Relaxed structures from a DFT study of these cases:
- a regular Si-Si bond with added Cl near the interface of SiO2 on Si(001) (model 3)
- a regular Si-Si bond near the interface of SiO2 on Si(001) (model 3)

They can include metastable forms and reference structures, such as a clean host or a free molecule. Learned potentials proposed many of the starting structures, and made any amorphous part.

A periodic cell (ClH6O69Si133, charge -1), relaxed in r2SCAN:
209
Lattice="10.8886 0 0 0 10.8886 0 0.5359 0.1607 30.0152" pbc="T T T"
O 2.828 8.199 0.131
O 8.336 2.714 0.224
Si 4.406 4.117 0.619
Si 1.671 7.11 0.587
Si 3.947 9.322 0.609
Si 1.3 1.292 0.696
Si 7.262 1.573 0.75
Si 9.157 9.108 0.727
Si 9.45 3.784 0.814
Si 7.469 7.387 0.751
Si 2.831 5.421 1.834
Si 5.594 8.219 1.925
Si 2.847 0.043 1.951
Si 5.692 2.782 2.035
Si 8.342 5.528 1.951
Si 0.109 8.217 1.952
Si 8.317 10.856 2.074
Si 0.062 2.628 2.156
Si 4.24 6.772 3.247
Si 4.247 1.395 3.31
Si 1.506 4.095 3.307
Si 1.476 9.577 3.332
Si 7.002 4.172 3.382
Si 9.735 6.799 3.36
Si 6.862 9.575 3.39
Si 9.65 1.275 3.5
Si 2.875 8.165 4.623
Si 5.557 0.052 4.746
Si 2.878 2.748 4.677
Si 8.315 2.748 4.743
Si 0.185 5.443 4.722
Si 5.58 5.479 4.707
Si 8.302 8.178 4.674
Si 0.166 10.859 4.8
Si 4.204 9.529 6.047
Si 1.527 1.386 6.077
Si 6.939 1.402 6.096
Si 4.233 4.104 6.062
Si 9.705 4.085 6.084
Si 1.544 6.823 6.052
Si 6.954 6.834 6.067
Si 9.654 9.505 6.096
Si 5.587 2.758 7.442
Si 2.887 5.468 7.436
Si 8.324 5.453 7.413
Si 0.157 8.155 7.422
Si 5.586 8.196 7.425
Si 2.871 10.899 7.423
Si 8.311 10.908 7.439
Si 0.166 2.729 7.453
Si 4.225 1.388 8.778
Si 9.681 1.369 8.815
Si 1.532 4.093 8.799
Si 6.971 4.104 8.795
Si 4.249 6.828 8.81
Si 9.692 6.795 8.782
Si 1.511 9.532 8.776
Si 6.936 9.561 8.799
Si 5.57 0.054 10.147
Si 11.052 5.439 10.148
Si 8.315 8.164 10.11
Si 11.063 10.887 10.148
Si 2.899 2.746 10.169
Si 8.314 2.74 10.176
Si 5.624 5.46 10.161
Si 2.873 8.196 10.161
Si 1.55 1.357 11.509
Si 6.901 1.411 11.534
Si 4.277 4.106 11.542
Si 9.701 4.096 11.531
Si 1.532 6.788 11.508
Si 6.982 6.823 11.52
Si 9.677 9.509 11.457
Si 4.218 9.596 11.52
Si 11.087 2.715 12.843
Si 10.999 8.112 12.819
Si 5.614 8.235 12.813
Si 8.268 10.852 12.758
Si 2.944 5.485 12.896
Si 8.343 5.461 12.904
Si 5.577 2.769 12.994
Si 2.885 10.935 12.954
Si 9.614 1.331 14.046
Si 1.463 9.451 14.142
Si 1.606 4.049 14.201
Si 4.289 6.952 14.234
Si 6.968 9.541 14.205
Si 6.984 4.173 14.331
Si 9.701 6.797 14.299
Si 4.266 1.369 14.412
Si 10.892 10.771 15.372
Si 8.384 2.682 15.519
Si 11.142 5.394 15.541
Si 5.772 5.777 15.638
Si 8.298 8.188 15.606
Si 2.847 8.251 15.593
Si 5.625 10.784 15.662
Si 3.065 2.951 15.752
O 1.032 0.93 16.095
Si 10.107 3.691 16.747
Si 4.221 4.632 16.841
Si 7.258 1.126 16.878
Si 1.792 6.572 16.881
Si 9.418 9.76 16.88
H 3.38 0.277 17.007
Si 3.858 9.756 17.078
Si 0.798 2.05 17.241
O 2.315 2.649 17.241
Si 6.901 7.177 17.216
O 3.024 5.616 17.396
O 8.371 10.915 17.416
O 4.996 4.004 18.127
H 9.692 4.113 18.096
O 6.738 1.992 18.176
O 0.996 7.057 18.209
O 10.007 8.985 18.2
Si 5.386 8.608 18.373
O 11.133 1.276 18.552
Si 6.297 3.394 18.851
O 7.526 4.462 18.88
Si 10.593 7.662 18.942
Cl 2.523 9.624 18.919
O 9.498 6.457 18.96
Si 7.927 6.039 19.099
O 6.035 9.855 19.265
O 4.898 7.517 19.531
Si 10.842 1.281 20.135
O 5.83 3.113 20.362
O 10.983 8.129 20.446
O 9.245 1.222 20.485
O 0.602 2.643 20.69
O 7.654 6.324 20.695
Si 5.617 10.43 20.724
O 4.615 0.805 20.755
O 0.585 10.835 20.803
O 3.223 2.989 20.983
Si 4.577 7.69 21.111
Si 4.683 2.355 21.203
O 1.562 4.985 21.397
O 3.049 7.257 21.429
Si 10.855 9.452 21.368
O 6.969 10.964 21.427
O 4.912 9.219 21.548
Si 8.543 0.274 21.61
Si 1.751 3.365 21.551
O 9.263 9.711 21.596
O 5.5 6.719 22.024
Si 6.989 6.122 22.155
Si 2.335 6.093 22.283
O 6.964 4.561 22.621
O 5.167 2.546 22.745
O 0.699 9.188 22.779
O 8.772 0.956 23.057
O 1.518 2.843 23.063
O 3.466 5.253 23.091
O 7.744 6.951 23.335
O 1.373 6.734 23.409
Si 6.181 3.502 23.571
H 2.001 3.252 23.788
Si 0.663 8.079 23.939
O 10.043 7.706 24.309
O 7.187 2.556 24.414
Si 8.085 1.211 24.484
Si 3.914 5.126 24.623
O 5.33 4.362 24.654
Si 8.583 7.201 24.69
O 7.182 10.803 24.907
O 2.742 4.214 25.293
O 4.039 6.575 25.317
O 1.379 8.655 25.255
O 9.296 1.448 25.534
O 8.696 5.798 25.515
O 7.943 8.354 25.648
O 5.43 8.835 25.711
Si 6.882 9.553 25.899
H 2.861 10.614 25.865
O 0.754 2.694 26.154
Si 4.539 7.662 26.407
Si 2.159 9.452 26.419
Si 10.151 2.24 26.641
Si 2.035 3.573 26.593
O 9.359 3.615 26.999
Si 8.967 5.192 26.989
O 3.246 8.4 27.049
O 3.124 2.624 27.319
O 5.303 4.153 27.408
O 6.936 10.178 27.404
O 5.403 6.836 27.516
O 1.107 9.974 27.539
O 1.637 4.791 27.57
O 5.38 1.446 27.721
O 10.187 6.038 27.679
O 7.609 5.368 27.842
O 10.357 1.196 27.873
Si 4.576 2.821 27.996
Si 6.022 5.451 28.089
Si 6.163 0.231 28.47
Si 0.585 5.537 28.538
Si 11.033 10.773 28.561
O 9.928 9.742 29.163
O 1.384 6.735 29.273
H 7.718 7.313 29.333
O 5.108 10.193 29.282
O 7.225 0.931 29.46
O 4.424 3.112 29.585
O 10.922 4.454 29.595
H 2.354 2.385 29.707
O 5.756 5.369 29.693
O 0.963 0.339 29.877

A periodic cell (ClH6O69Si133, charge -1), relaxed in r2SCAN:
209
Lattice="10.8886 0 0 0 10.8886 0 0.5359 0.1607 30.0152" pbc="T T T"
O 2.825 8.191 0.145
O 8.323 2.705 0.24
Si 4.406 4.099 0.618
Si 1.672 7.099 0.599
Si 3.948 9.312 0.614
Si 1.282 1.284 0.692
Si 9.147 9.088 0.733
Si 7.258 1.555 0.762
Si 9.431 3.776 0.838
Si 7.456 7.374 0.763
Si 2.832 5.408 1.837
Si 2.835 0.036 1.945
Si 5.585 8.209 1.938
Si 5.675 2.759 2.04
Si 8.32 5.517 1.968
Si 0.098 8.2 1.958
Si 8.311 10.839 2.083
Si 0.054 2.619 2.164
Si 4.228 1.382 3.316
Si 1.496 4.089 3.311
Si 4.227 6.762 3.253
Si 1.462 9.569 3.328
Si 6.978 4.158 3.387
Si 9.719 6.789 3.369
Si 6.849 9.568 3.4
Si 9.639 1.264 3.504
Si 2.856 8.154 4.621
Si 2.861 2.739 4.681
Si 8.296 2.736 4.744
Si 0.168 5.433 4.727
Si 5.56 5.467 4.713
Si 8.285 8.169 4.682
Si 5.536 0.041 4.753
Si 0.151 10.846 4.802
Si 4.177 9.518 6.049
Si 1.506 1.377 6.077
Si 6.918 1.395 6.099
Si 4.211 4.095 6.067
Si 9.683 4.075 6.085
Si 1.523 6.819 6.056
Si 6.932 6.824 6.068
Si 9.635 9.498 6.099
Si 5.566 2.751 7.446
Si 8.299 5.444 7.413
Si 2.865 5.46 7.437
Si 0.133 8.149 7.427
Si 5.56 8.186 7.422
Si 2.841 10.886 7.425
Si 8.289 10.901 7.441
Si 0.141 2.717 7.451
Si 4.199 1.373 8.769
Si 9.654 1.365 8.819
Si 1.505 4.083 8.793
Si 6.945 4.101 8.801
Si 4.222 6.824 8.812
Si 9.664 6.788 8.778
Si 1.474 9.531 8.79
Si 6.909 9.55 8.792
Si 11.021 5.429 10.137
Si 8.282 8.153 10.105
Si 5.544 10.931 10.138
Si 2.871 2.728 10.153
Si 8.291 2.739 10.178
Si 5.597 5.462 10.167
Si 2.841 8.19 10.161
Si 11.018 10.883 10.17
Si 1.517 1.363 11.514
Si 6.872 1.404 11.521
Si 4.24 4.09 11.52
Si 9.676 4.1 11.534
Si 1.492 6.777 11.495
Si 6.962 6.821 11.532
Si 9.617 9.498 11.473
Si 4.191 9.588 11.513
Si 10.947 8.086 12.809
Si 5.574 8.226 12.816
Si 8.205 10.848 12.782
Si 11.061 2.73 12.853
Si 2.895 5.455 12.866
Si 8.326 5.458 12.921
Si 2.853 10.927 12.939
Si 5.565 2.78 12.964
Si 9.586 1.33 14.031
Si 1.419 9.433 14.101
Si 1.558 4.082 14.233
Si 4.268 6.871 14.186
Si 6.891 9.539 14.244
Si 6.959 4.162 14.333
Si 9.663 6.805 14.335
Si 4.212 1.42 14.365
Si 10.868 10.768 15.336
Si 8.373 2.673 15.517
Si 2.796 8.159 15.486
Si 11.102 5.413 15.621
Si 5.776 5.778 15.632
Si 8.244 8.197 15.634
Si 3.063 2.991 15.74
Si 5.587 10.917 15.667
O 1.054 0.904 16.039
Si 10.098 3.649 16.776
Si 3.986 9.622 16.821
Si 7.28 1.156 16.946
Si 4.253 4.626 16.867
Si 1.813 6.574 16.932
Si 9.42 9.76 16.866
Si 0.823 2.014 17.199
O 2.339 2.607 17.215
Si 6.931 7.119 17.256
O 3.042 5.604 17.412
O 8.369 10.906 17.436
H 3.053 10.559 17.506
H 9.682 3.99 18.147
O 10.172 8.997 18.094
O 6.804 2.036 18.233
O 5.005 3.973 18.153
O 1.169 7.205 18.284
Si 5.393 8.602 18.332
O 0.332 1.211 18.515
O 7.54 4.556 18.794
Si 6.36 3.463 18.885
O 9.667 6.404 18.905
Si 10.659 7.696 18.948
O 5.69 10.054 19.093
Si 8.06 6.117 19.232
O 4.761 7.589 19.472
Cl 7.795 8.34 19.915
Si 10.994 1.296 20.11
O 5.93 3.161 20.413
O 11.006 8.228 20.446
O 9.415 1.29 20.51
O 0.79 2.674 20.573
Si 5.663 10.476 20.657
O 0.767 10.843 20.751
O 4.663 0.842 20.858
O 8.017 5.787 20.875
O 3.352 3.07 21.037
Si 4.722 7.69 21.089
O 7.101 10.994 21.171
Si 4.79 2.398 21.268
O 1.681 5.05 21.373
Si 10.971 9.526 21.413
Si 1.852 3.427 21.519
O 3.2 7.317 21.524
O 5.086 9.217 21.519
Si 8.612 0.388 21.601
O 5.704 6.635 21.818
O 9.45 9.911 21.817
Si 7.145 5.995 22.2
Si 2.442 6.133 22.303
O 5.247 2.521 22.823
O 0.863 9.193 22.785
O 6.99 4.535 22.897
O 8.583 1.168 23.016
O 1.514 2.895 23.009
O 3.558 5.279 23.119
O 1.446 6.734 23.423
O 7.792 6.957 23.353
H 1.904 3.327 23.776
Si 6.164 3.465 23.759
Si 0.74 8.086 23.946
O 10.104 7.737 24.282
Si 8.055 1.221 24.527
O 7.107 2.522 24.679
Si 3.881 5.127 24.678
Si 8.654 7.202 24.688
O 5.231 4.277 24.804
O 7.239 10.744 24.897
O 2.631 4.278 25.288
O 1.428 8.64 25.288
O 4.034 6.572 25.373
O 9.337 1.414 25.506
O 8.78 5.791 25.504
O 8.011 8.328 25.682
O 5.484 8.793 25.73
Si 6.934 9.515 25.913
H 2.874 10.628 25.902
O 0.766 2.657 26.178
Si 4.568 7.654 26.448
Si 2.189 9.454 26.452
Si 10.155 2.21 26.639
Si 2.033 3.56 26.602
O 9.367 3.59 26.993
Si 9.004 5.177 26.979
O 3.293 8.425 27.091
O 3.178 2.627 27.254
O 5.368 4.131 27.445
O 6.964 10.167 27.41
O 1.661 4.728 27.646
O 5.419 6.82 27.561
O 1.122 9.962 27.567
O 5.389 1.423 27.741
O 10.226 6.011 27.675
O 7.648 5.382 27.832
O 10.338 1.165 27.876
Si 4.601 2.81 27.993
Si 6.066 5.439 28.114
Si 6.178 0.207 28.476
Si 0.599 5.515 28.565
Si 11.021 10.75 28.571
O 9.919 9.712 29.166
O 1.395 6.725 29.281
H 7.706 7.302 29.344
O 5.126 10.163 29.287
O 7.235 0.907 29.473
O 4.397 3.112 29.578
O 10.906 4.463 29.634
H 2.325 2.361 29.68
O 5.803 5.338 29.721
O 0.926 0.326 29.901

A periodic cell (ClH6O69Si133, charge +1), relaxed in HSE06:
209
Lattice="10.8886 0 0 0 10.8886 0 0.5359 0.1607 30.0152" pbc="T T T"
O 2.826 8.2 0.176
O 8.32 2.726 0.284
Si 1.675 7.111 0.629
Si 3.94 9.324 0.647
Si 1.283 1.283 0.717
Si 4.395 4.114 0.657
Si 7.255 1.579 0.798
Si 7.462 7.386 0.801
Si 9.152 9.099 0.764
Si 9.433 3.786 0.879
Si 2.832 5.427 1.869
Si 2.827 0.038 1.979
Si 8.323 5.53 1.999
Si 0.099 8.211 1.983
Si 5.586 8.222 1.959
Si 5.669 2.772 2.07
Si 8.312 10.854 2.101
Si 0.061 2.623 2.188
Si 4.225 1.39 3.335
Si 1.498 4.101 3.328
Si 4.23 6.778 3.271
Si 6.976 4.173 3.406
Si 9.723 6.801 3.389
Si 1.458 9.576 3.353
Si 6.85 9.583 3.41
Si 9.641 1.273 3.521
Si 2.858 8.166 4.632
Si 8.298 2.748 4.748
Si 2.863 2.752 4.691
Si 0.173 5.445 4.737
Si 5.561 5.484 4.722
Si 8.287 8.185 4.683
Si 5.538 0.055 4.761
Si 0.151 10.857 4.816
Si 4.178 9.533 6.048
Si 1.508 1.392 6.077
Si 6.922 1.409 6.099
Si 4.216 4.11 6.068
Si 9.685 4.088 6.082
Si 1.529 6.83 6.058
Si 6.934 6.843 6.064
Si 9.634 9.508 6.102
Si 0.144 2.733 7.442
Si 5.573 2.768 7.437
Si 2.871 5.474 7.431
Si 8.303 5.463 7.395
Si 0.138 8.161 7.418
Si 5.563 8.203 7.411
Si 2.844 10.902 7.415
Si 8.293 10.916 7.433
Si 4.202 1.391 8.748
Si 9.661 1.379 8.802
Si 1.513 4.096 8.777
Si 6.955 4.124 8.779
Si 4.227 6.843 8.795
Si 9.671 6.796 8.759
Si 1.476 9.547 8.771
Si 6.911 9.566 8.774
Si 5.547 0.063 10.108
Si 2.876 2.741 10.131
Si 8.305 2.765 10.146
Si 11.029 5.438 10.113
Si 5.605 5.482 10.137
Si 2.844 8.209 10.135
Si 8.292 8.17 10.068
Si 11.029 10.903 10.148
Si 9.619 9.519 11.431
Si 1.532 1.376 11.493
Si 6.872 1.441 11.469
Si 4.246 4.113 11.48
Si 9.707 4.094 11.511
Si 1.49 6.801 11.459
Si 6.979 6.836 11.487
Si 4.189 9.617 11.476
Si 5.592 8.256 12.745
Si 8.224 10.905 12.71
Si 2.884 5.463 12.814
Si 10.953 8.12 12.766
Si 11.087 2.726 12.851
Si 5.563 2.798 12.918
Si 8.35 5.468 12.855
Si 2.865 10.947 12.922
Si 9.613 1.306 14.021
Si 4.255 6.916 14.082
Si 1.419 9.455 14.075
Si 6.881 9.621 14.143
Si 1.598 4.085 14.217
Si 7.016 4.14 14.247
Si 4.223 1.454 14.343
Si 9.69 6.798 14.262
Si 2.812 8.175 15.426
Si 10.881 10.754 15.368
Si 8.406 2.669 15.479
Si 5.727 5.716 15.467
Si 8.298 8.297 15.465
Si 11.139 5.435 15.568
Si 5.618 10.965 15.638
Si 3.086 2.997 15.764
O 1.007 0.942 16.068
Si 10.12 3.683 16.715
Si 6.517 7.533 16.702
Si 3.832 9.825 16.697
Si 7.33 1.167 16.934
Si 4.304 4.64 16.866
Si 1.869 6.575 16.866
Si 9.423 9.727 16.9
Si 0.818 2.05 17.229
O 2.343 2.62 17.228
H 2.873 10.802 17.256
O 3.099 5.627 17.393
O 8.381 10.886 17.447
H 9.643 4.074 18.048
O 5.236 4.158 18.124
O 6.881 2.079 18.219
O 1.22 7.25 18.197
O 9.991 8.818 18.153
Si 5.069 8.77 18.253
O 0.336 1.259 18.556
Si 6.426 3.447 18.945
Cl 7.41 7.361 18.913
Si 10.779 7.663 18.988
O 7.714 4.472 19.131
O 5.842 9.954 19.085
O 9.917 6.262 19.211
O 4.58 7.686 19.376
Si 8.475 5.759 19.719
Si 10.984 1.332 20.151
O 5.874 3.102 20.402
O 11.186 8.264 20.422
O 9.403 1.293 20.533
O 0.733 2.723 20.625
Si 5.692 10.438 20.635
O 4.66 0.776 20.774
O 0.77 10.891 20.804
O 3.306 2.987 21.023
Si 4.702 7.668 21.009
O 7.117 10.947 21.145
Si 4.74 2.321 21.253
O 8.319 5.916 21.294
O 1.715 5.038 21.419
Si 11 9.536 21.408
O 3.235 7.279 21.535
O 5.138 9.162 21.468
Si 8.63 0.314 21.579
Si 1.842 3.416 21.566
O 5.813 6.624 21.568
O 9.406 9.783 21.575
Si 7.085 6.016 22.37
Si 2.458 6.128 22.355
O 5.215 2.417 22.79
O 0.768 9.219 22.835
O 6.835 4.515 22.872
O 8.666 0.966 23.043
O 1.532 2.875 23.047
O 3.588 5.3 23.165
O 1.435 6.772 23.411
O 7.523 6.971 23.589
Si 6.101 3.371 23.748
H 1.872 3.314 23.832
Si 0.639 8.064 23.961
O 9.986 7.658 24.151
Si 8.09 1.153 24.535
O 7.145 2.462 24.559
Si 3.881 5.079 24.732
O 5.162 4.117 24.817
Si 8.592 7.203 24.796
O 7.244 10.716 24.943
O 2.584 4.292 25.305
O 1.244 8.578 25.348
O 4.13 6.51 25.407
O 9.345 1.422 25.51
O 8.775 5.789 25.567
O 8.064 8.362 25.8
O 5.514 8.766 25.779
H 2.778 10.544 25.783
Si 6.94 9.518 25.996
O 0.749 2.668 26.209
Si 2.117 9.408 26.434
Si 4.577 7.636 26.481
Si 2.01 3.572 26.639
Si 10.146 2.206 26.669
O 9.343 3.576 27.023
Si 8.993 5.163 27.045
O 3.25 8.385 27.023
O 3.171 2.655 27.272
O 5.347 4.164 27.476
O 6.941 10.201 27.464
O 5.404 6.84 27.631
O 1.129 9.964 27.588
O 1.644 4.743 27.67
O 10.212 5.999 27.728
O 5.375 1.458 27.781
O 10.327 1.144 27.881
O 7.631 5.384 27.873
Si 4.584 2.842 28.028
Si 6.053 5.453 28.169
Si 6.155 0.245 28.528
Si 0.596 5.519 28.612
Si 11.023 10.745 28.594
O 9.931 9.705 29.196
O 1.397 6.726 29.319
O 5.105 10.198 29.329
H 7.718 7.306 29.384
O 7.214 0.94 29.517
O 4.373 3.148 29.606
H 2.353 2.353 29.718
O 10.915 4.467 29.679
O 5.804 5.346 29.769
O 0.925 0.341 29.912

A periodic cell (ClH6O69Si133, net moment 1 μB), relaxed in HSE06:
209
Lattice="10.8886 0 0 0 10.8886 0 0.5359 0.1607 30.0152" pbc="T T T"
O 2.824 8.196 0.177
O 8.31 2.72 0.281
Si 4.394 4.093 0.641
Si 1.679 7.101 0.631
Si 3.939 9.319 0.648
Si 1.277 1.273 0.708
Si 7.251 1.565 0.792
Si 7.453 7.379 0.798
Si 9.152 9.082 0.759
Si 9.418 3.778 0.891
Si 2.834 5.414 1.86
Si 2.819 0.034 1.974
Si 8.306 5.523 2.002
Si 0.095 8.197 1.981
Si 5.58 8.217 1.959
Si 5.658 2.754 2.062
Si 8.31 10.842 2.092
Si 0.051 2.61 2.184
Si 4.212 1.384 3.333
Si 1.488 4.094 3.318
Si 4.22 6.772 3.265
Si 1.447 9.572 3.347
Si 6.955 4.165 3.4
Si 9.71 6.795 3.387
Si 6.843 9.581 3.406
Si 9.628 1.265 3.517
Si 2.846 8.162 4.625
Si 8.283 2.745 4.74
Si 2.851 2.751 4.685
Si 0.162 5.44 4.73
Si 5.546 5.48 4.718
Si 8.276 8.184 4.68
Si 5.528 0.051 4.758
Si 0.139 10.853 4.811
Si 4.165 9.53 6.041
Si 1.491 1.393 6.07
Si 6.907 1.411 6.094
Si 4.197 4.112 6.064
Si 9.668 4.088 6.073
Si 1.513 6.831 6.051
Si 6.918 6.843 6.054
Si 9.62 9.511 6.099
Si 11.015 2.734 7.434
Si 5.556 2.773 7.431
Si 2.854 5.478 7.426
Si 8.283 5.465 7.384
Si 5.549 8.202 7.405
Si 11.011 8.164 7.412
Si 2.828 10.903 7.405
Si 8.278 10.921 7.429
Si 4.184 1.394 8.736
Si 9.644 6.805 8.744
Si 9.641 1.388 8.798
Si 1.489 4.103 8.766
Si 6.932 4.135 8.773
Si 4.209 6.848 8.79
Si 1.459 9.555 8.764
Si 6.893 9.572 8.766
Si 5.526 0.067 10.099
Si 2.856 2.747 10.114
Si 8.28 2.777 10.139
Si 10.998 5.449 10.094
Si 5.583 5.491 10.139
Si 2.829 8.219 10.128
Si 8.271 8.178 10.063
Si 11.01 10.91 10.141
Si 1.458 6.811 11.432
Si 9.598 9.529 11.426
Si 1.512 1.389 11.48
Si 6.849 1.448 11.457
Si 4.216 4.114 11.471
Si 9.672 4.118 11.498
Si 6.95 6.86 11.489
Si 4.171 9.628 11.474
Si 8.19 10.907 12.701
Si 11.058 2.747 12.821
Si 2.839 5.473 12.781
Si 10.941 8.132 12.755
Si 5.565 8.277 12.762
Si 2.844 0.074 12.914
Si 5.533 2.794 12.907
Si 8.321 5.493 12.854
Si 9.589 1.33 13.983
Si 4.202 6.909 14.049
Si 1.4 9.476 14.069
Si 1.55 4.104 14.196
Si 6.959 4.164 14.223
Si 6.865 9.642 14.166
Si 9.663 6.839 14.256
Si 4.196 1.455 14.35
Si 10.853 10.787 15.341
Si 8.38 2.703 15.423
Si 5.683 5.752 15.424
Si 2.795 8.192 15.412
Si 8.261 8.306 15.477
Si 11.09 5.451 15.557
Si 5.595 0.096 15.67
Si 3.039 3.018 15.733
O 0.999 0.953 16.049
Si 10.063 3.7 16.71
Si 4.251 4.67 16.815
Si 1.818 6.605 16.841
Si 6.734 7.262 16.821
Si 3.954 9.671 16.765
Si 7.319 1.257 16.927
Si 9.384 9.78 16.865
Si 0.784 2.065 17.204
O 2.3 2.654 17.202
O 3.047 5.654 17.353
O 8.364 10.963 17.428
H 3.01 10.587 17.463
H 9.529 4.079 18.03
O 5.103 4.14 18.104
O 10.013 8.908 18.108
O 6.959 2.264 18.182
O 1.162 7.258 18.18
Si 5.306 8.558 18.247
O 11.202 1.269 18.532
Si 6.391 3.606 18.905
Si 10.712 7.703 18.947
O 7.499 4.83 19.044
O 5.832 9.919 19.039
O 9.811 6.326 19.131
O 4.75 7.541 19.412
Si 8.364 5.99 19.784
Cl 7.687 7.938 19.795
Si 11.003 1.334 20.13
O 5.912 3.179 20.379
O 11.122 8.278 20.4
O 9.431 1.315 20.55
O 0.79 2.71 20.594
Si 5.718 10.412 20.581
O 4.73 0.793 20.711
O 0.791 10.888 20.77
O 3.359 2.981 21.032
Si 4.791 7.621 21.035
O 7.154 10.916 21.086
Si 4.809 2.331 21.211
O 1.755 5.028 21.398
O 8.344 5.685 21.366
O 5.164 9.151 21.448
Si 11.015 9.547 21.396
Si 1.886 3.406 21.544
O 3.295 7.262 21.529
Si 8.634 0.346 21.583
O 5.833 6.566 21.706
O 9.452 9.847 21.683
Si 2.499 6.119 22.33
Si 7.14 5.945 22.439
O 5.292 2.374 22.754
O 0.832 9.205 22.799
O 8.579 1.046 23.029
O 1.554 2.868 23.026
O 6.847 4.5 23.064
O 3.599 5.274 23.166
O 1.474 6.761 23.391
O 7.62 6.963 23.598
H 1.836 3.344 23.811
Si 6.073 3.307 23.811
Si 0.708 8.069 23.939
O 10.063 7.678 24.207
Si 8.07 1.135 24.548
O 7.072 2.394 24.681
Si 3.85 5.043 24.731
O 5.043 3.98 24.849
Si 8.664 7.189 24.813
O 7.294 10.651 24.94
O 2.508 4.338 25.309
O 1.35 8.603 25.305
O 4.168 6.458 25.419
O 9.353 1.409 25.494
O 8.838 5.763 25.568
O 8.109 8.319 25.842
O 5.553 8.716 25.773
H 2.858 10.56 25.861
Si 6.977 9.471 26.003
O 0.761 2.632 26.217
Si 2.176 9.399 26.443
Si 4.611 7.595 26.479
Si 2.01 3.558 26.636
Si 10.153 2.175 26.662
O 9.365 3.549 27.037
Si 9.029 5.139 27.046
O 3.292 8.355 27.03
O 3.208 2.656 27.217
O 5.408 4.136 27.472
O 6.948 10.173 27.465
O 5.435 6.812 27.64
O 1.149 9.923 27.584
O 1.66 4.685 27.721
O 10.247 5.977 27.728
O 5.38 1.433 27.772
O 10.33 1.099 27.864
O 7.672 5.375 27.878
Si 4.607 2.829 28.001
Si 6.094 5.429 28.173
Si 6.161 0.224 28.52
Si 0.613 5.498 28.629
Si 11.037 10.71 28.582
O 9.944 9.675 29.189
O 1.414 6.715 29.316
O 5.108 10.186 29.327
H 7.708 7.305 29.38
O 7.218 0.926 29.506
O 4.366 3.145 29.576
H 2.346 2.348 29.71
O 10.91 4.472 29.707
O 5.83 5.317 29.771
O 0.934 0.324 29.896
